Q: What does DFT-PBEsol give for B/Rh(110) (single adatom)?
A: The nearest Rh neighbor distance in the transition-state geometry of the most favorable hop is 1.99 angstrom, the transition-state height above the clean surface's topmost atom, for the lowest-barrier hop is 0.61 angstrom, the Bader charge at the saddle point of the lowest-barrier hop is 0.13 e and the adatom local spin magnetic moment, magnitude, by Hirshfeld analysis at the saddle of the minimum-barrier hop is 0.00 μ_B.